First-principles data

Task: estimate the RPBE//r2SCAN+rVV10 result for the etch step (*N)2(*NH)SiF + H2O(g) + H2O(g) → (*N)2SiF(OH)···*NH2 + H2O(g) (H2O adding across the Si-N back bond (to *NH), with a second H2O as the proton's relay) on β-Si3N4(0001) with 6.0 NH2 and 6.0 NH per nm² (1.50 nm² cell) (remark: r2SCAN+rVV10 missed its lab check on barriers; a lower path may exist).
Answer: ΔE‡ relative to the adsorbed state 2.15 eV, relative energy of the transition state, with the separated reactants as zero 1.80 eV and activation energy of the reverse reaction, measured from the adsorbed products 0.68 eV